Simulation summary

Task: estimate the HSE06 on r2SCAN geometries result for an O atom (bonded to 2 In and 1 Ga at 1.89 to 2.09 Å) in amorphous InGaZnO4 of low density (4.75 g/cm³) (defect-free, quenched sample 6) (remark: such values missed their lab check; a learned potential made the glass).
Answer: quadrupole coupling C_Q of ¹⁷O 4.29 MHz